First-principles data

At the r2SCAN meta-GGA level, a germanium atom occupying a tellurium lattice site (GeTe) in zinc telluride (ZnTe) (net charge -2 e) shows a direction-independent on-site spring constant k of germanium of 11.3 eV/Å².